Q: What does DFT (LDA) give for lithium orthoantimonate in No. 31?
A: The hole effective mass (harmonic mean over directions) is 1.158 m0.

Task: estimate the PBE+D3(BJ) result for HgCaF4 in No. 65 (remark: doubtful).
Answer: hole effective mass (harmonic mean over directions) 3.482 m0

Task: estimate the MS2 result for AlB3N3Sb in No. 44.
Answer: hole effective mass (harmonic mean over directions) 0.517 m0

Task: estimate the DFT-PBE result for monoclinic GaInO3 (at p = 2.5 GPa) (remark: doubtful).
Answer: hole effective mass (harmonic mean over directions) 1.963 m0

Q: What does r2SCAN+rVV10 give for Mo3WTe8 in No. 25 ((010)-plane biaxial strain: +1.6%, cell clamped out of plane)?
A: The hole effective mass (harmonic mean over directions) is 1.234 m0.

Task: estimate the DFT-PBE result for ZnMg6O7 in No. 166.
Answer: hole effective mass (harmonic mean over directions) 1.591 m0

In the lab, MnSO4 (Cmcm) shows an ordered moment of 4.8 μB (orthorhombic, for Mn, 4.2 K).
Q: What does DFT (LDA) give for alpha-manganese sulphate?
A: The hole effective mass (harmonic mean over directions) is 1.234 m0 and the maximum spin magnetic moment on a single atom is 4.829 μB.

Q: What does PBEsol+D3 give for AlIn2N3 in No. 156 ((0001) biaxial strain, ε = -2%) (remark: doubtful: the gap is so narrow that the bands may be inverted)?
A: The hole effective mass (harmonic mean over directions) is 0.209 m0.

Q: What does DFT-r2SCAN give for lanthanum niobate in No. 115 (in the YNbO4 lattice)?
A: The hole effective mass (harmonic mean over directions) is 1.297 m0.

Task: estimate the DFT-r2SCAN result for potassium diiodoargentate in No. 164.
Answer: hole effective mass (harmonic mean over directions) 0.891 m0

Task: estimate the DFT (LDA) result for Ge2Sc2S2Te3 in No. 8 (remark: doubtful).
Answer: hole effective mass (harmonic mean over directions) 0.380 m0

Task: estimate the DFT-PBE result for MoW2O9 in No. 65 ([001] axis strained uniaxially by -0.8%) (remark: doubtful: the gap is so narrow that the bands may be inverted).
Answer: hole effective mass (harmonic mean over directions) 1.889 m0

Task: estimate the DFT (LDA) result for Ti2SrCaO6 in No. 38.
Answer: hole effective mass (harmonic mean over directions) 1.171 m0

Task: estimate the DFT-PBEsol result for CdK4As2 in No. 166.
Answer: hole effective mass (harmonic mean over directions) 1.891 m0

Q: What does DFT-PBE give for Cd2TeS in P-4m2?
A: The hole effective mass (harmonic mean over directions) is 0.159 m0.

Q: What does DFT-PBEsol give for NbTaLu2O8 in No. 71 ([001] axis strained uniaxially by +2.4%)?
A: The hole effective mass (harmonic mean over directions) is 2.591 m0, the strain energy is 6.051 meV per atom and the σ (uniaxial, tension positive) is 6.471 GPa.